DFT results

Calculations on Sr on Zr's site next to interstitial F in monoclinic ZrO2 [P21/c] (charge -3, atom: F with 3 Zr at 2.23 to 2.80 Å, 8 O at 2.39 to 2.85 Å and 1 Sr at 2.49 Å, part of the defect) with PBEsol ΔSCF on r2SCAN geometries (remark: such values missed their lab check, which had only other elements) yield a F 1s binding energy minus that of fluorine substituting for oxygen in charge state +1 of -2.07 eV. Calculations on an F atom (bonded to 3 La of the surface) of reacted SF6 (split into F4S (on La) and 2 × F (on La)) on bare hexagonal La2O3(0001) (coverage 0.83 per nm²) with r2SCAN ΔSCF on r2SCAN+rVV10 geometries (remark: not checked against measurements; other products may be lower; a little less sure, as it converged slowly) yield a F 1s XPS chemical shift referenced to the F atom bonded to S in the free SF6 molecule of -6.72 eV and a final-state component ΔE_final of the F 1s shift from F bonded to S in SF6 gas of -2.41 eV. Calculations on an F atom (bonded to Si of the surface; F-surface Si 1.65 Å) of reacted SF6 (split into F4S (with no bond to the surface) and 2 × F (on Si)) on Si0.5Ge0.5(100) passivated with OH on the Si end and H on the Ge end of every dimer, switching sides from one dimer to the next in the row (θ = 0.82 nm⁻²) with r2SCAN ΔSCF on r2SCAN+rVV10 geometries (remark: not checked against measurements; one random arrangement of the alloy; other products may be lower) yield a F 1s XPS chemical shift referenced to the F atom bonded to S in the free SF6 molecule of -4.69 eV, an initial-state contribution to the fluorine 1s chemical shift from fluorine bonded to sulfur in SF6 vapour of -1.76 eV and a final-state component ΔE_final of the F 1s shift from F bonded to S in SF6 gas of -2.93 eV. Calculations on an F atom (bonded to Al of the surface; the lower in binding energy of 2 such; one of 2 alike) of reacted hexafluorobutadiene (split into 3 × F (on Al) and C4F3 (on Al and N)) on bare, unpassivated (10-10) AlN (θ = 1.08 nm⁻²) with PBEsol ΔSCF on r2SCAN+rVV10 geometries (remark: not checked against measurements; other products may be lower) yield a core-level F 1s binding-energy shift (relative to F bonded to C in gaseous C4F6, a weighted mean over 6 such atoms) of -5.32 eV. With HSE06 ΔSCF on r2SCAN+rVV10 geometries, we obtain for an F atom (bonded to Si; one of 2 alike) of intact adsorbed SiF4 on bare anatase TiO2(101) (coverage 0.86 per nm²) (remark: not checked against measurements; at best metastable, as a reacted form is lower) a F 1s XPS chemical shift referenced to the F atom bonded to Si in the free SiF4 molecule of -3.01 eV. With PBEsol ΔSCF on r2SCAN+rVV10 geometries, we obtain for an F atom (bonded to C; F-C 1.33 Å; one of 3 alike) of intact adsorbed hexafluoroacetylacetone (enol) on clean amorphous InGaZnO4 (θ = 0.86 nm⁻²) (remark: not checked against measurements; one small patch, and a learned potential made the glass; at best metastable, as a reacted form is lower; a bond of the surface opens) a core-level F 1s binding-energy shift (relative to F bonded to C in gaseous Hhfac, F-C 1.35 Å) of -0.34 eV. Calculations on an F atom (bonded to Si of the surface; one of 3 alike) of reacted ClF3 (split into Cl (on N) and 3 × F (on Si)) on clean β-Si3N4(0001) surface (θ = 0.67 nm⁻²) with r2SCAN ΔSCF on r2SCAN+rVV10 geometries (remark: not checked against measurements; the surface is metastable, as it has a lower form; other products may be lower) yield a F 1s core-electron binding-energy shift relative to molecular ClF3 in the gas phase, F bound to Cl, mean over 3 atoms of -1.80 eV, an initial-state contribution to the F 1s XPS shift relative to F bonded to Cl in the isolated ClF3 molecule, averaged over 3 such atoms of -1.13 eV and a screening-induced part of the F 1s core-level shift relative to the average of 3 F atoms bonded to Cl in free ClF3 molecules of -0.67 eV. With PBEsol ΔSCF on r2SCAN+rVV10 geometries, we obtain for an F atom (bonded to C; F-C 1.38 Å; one of 2 alike) of intact adsorbed hexafluorobutadiene on clean α-Al2O3(0001) surface (θ = 0.73 nm⁻²) (remark: not checked against measurements) a F 1s core-electron binding-energy shift relative to molecular C4F6 in the gas phase, F bound to C at 1.31 Å of -3.62 eV.